molybdenum borocarbide [Cmcm] was studied in DFT (PBEsol), where its longitudinal sound velocity equals 8.32 km s⁻¹, its transverse sound velocity v_t equals 4.78 km s⁻¹ and its Debye temperature θ_D equals 727 K. Measurements on it find a Debye temperature of 529 K (complex orthorhombic, calorimetric, nominal composition).
Within rVV10, PtHg [P4/mmm] is found to have a longitudinal sound velocity of 3.17 km s⁻¹, a transverse sound velocity v_t of 1.31 km s⁻¹ and a Debye temperature θ_D of 165 K. In the lab, PtHg (phase not stated) shows a Debye temperature of 206 K (from two-phase Hg63Pt37 sample, Mössbauer recoil-free fraction).